First-principles data

At the r2SCAN+rVV10 shifted to the HSE06 gap level, FeAt₂ (Ibam) shows a 589 nm refractive index of 2.69.
At the r2SCAN level, NbPtAu (Cmcm) shows an Au-site Vzz of 5.46 ×10²¹ V/m², an asymmetry parameter of the electric field gradient at Au of 0.63, an abs(CQ) for Au of 72.3 MHz and an Au NQR frequency ν_NQR (highest line) of 38.5 MHz.
At the r2SCAN+rVV10 with HSE06 band edges level, a Ta₂N (10-10) contact to orthorhombic BiVO₄ (010) (remark: this method failed a lab check: a barrier's change between two metals on one substrate) shows a ΦBn of 0.28 eV.
According to r2SCAN, Ti₄RhIr (P4/mmm) has an avg. Bader vol. (Ti) of 11.5 Å³.
At the r2SCAN level, V₂PtN (R-3m) (remark: The state that began with all its spins parallel has lost its moments, and lies 5.4 meV per spin above this order in r2SCAN, which is far less than parallel spins do in the model. So its spins don't follow the model, and none of these values can be relied on) shows a Curie–Weiss temperature of -552 K and a maximum spin-wave velocity of 48 km/s.
According to r2SCAN with HSE06 band edges, Mo on As's site in Cd3(AsO4)2 (P21/c) (site 4e at 0.39 0.09 0.19) (remark: further charges may be stable) has a (+/0) level relative to the valence band maximum of 3.47 eV.
At the r2SCAN level, Ba8ZnIn2 (C2/m) shows an abs(CQ) for In of 134 MHz and an In NQR frequency ν_NQR (highest line) of 21.7 MHz.
At the r2SCAN with spin–orbit coupling level, MnCoB (Pnma) shows an E_MAE of 0.11 meV per magnetic atom and a magnetocrystalline anisotropy field μ₀H_A of 1.7 T.
At the r2SCAN+rVV10 level, FeVSe₃ (P2₁) shows a density of states effective mass of holes of 8.0 m_0, a VB effective density of states at 300 K of 5.7e+20 cm^-3 and an E(VB) − E(VB−1) in the spin channel of the valence-band maximum of 0.00 eV.
At the r2SCAN with spin–orbit coupling level, FeRhPd (I4mm) shows a Fe orbital moment for magnetization along the c axis of 0.069 μB, a Rh orbital moment for magnetization along the c axis of 0.055 μB, a Pd orbital moment for magnetization along the c axis of 0.040 μB, a local orbital moment on Fe for spin quantisation along the a axis of 0.056 μB, a local orbital moment on Rh for spin quantisation along the a axis of 0.057 μB and a local orbital moment on Pd for spin quantisation along the a axis of 0.031 μB.
According to r2SCAN+rVV10 with HSE06 band edges, the NaMgF₃ (001)/PbSe (110) heterojunction (remark: this method missed its lab check) has a CBM of NaMgF₃ relative to PbSe of 3.69 eV.
At the r2SCAN level, V₂Rh₆Ir (C2/m) shows an Ir-site Vzz of -10.2 ×10²¹ V/m² and an asymmetry parameter of the electric field gradient at Ir of 0.14.
At the r2SCAN level, Sr₂PtAl₇ (P-4m2) shows a K/G of 2.86, a transverse wave speed cT of 2.32 km/s, an average acoustic velocity of 2.60 km/s and a Debye temperature of 280 K.
At the r2SCAN level, Ca₂PdAuAl₄ (Amm2) shows an Au-site Vzz of -12.5 ×10²¹ V/m² and an asymmetry parameter of the electric field gradient at Au of 0.52.
According to r2SCAN+U shifted to the HSE06 gap, Fe₃F₈·2H₂O (P-1) has an ideal solar cell efficiency for a 0.5 μm thick absorber with direct absorption only of 8.4 %.
At the r2SCAN level, Mn₄ZnGa₃ (Pmmm) shows a universal anisotropy index A^U of 1.2.